First-principles data

Crystal & System & Method & Length of the Si–H bond to the leaving group [angstrom] & Imaginary frequency magnitude [1/cm] & d(Si–O) of the forming bond [angstrom] & ∠(forming bond, bond to LG) [°] \\
\hline
second transition state in the aqueous oxidation of the Si-H bond of SiF3-H by H2O2 with NH3 & 3 further explicit waters, etchant at 1 mol/L, its parts already together, multistep oxidation; at this point: Si-O forms & B3LYP-D4/C-PCM & 1.475 & 56 & 2.751 & 75 \\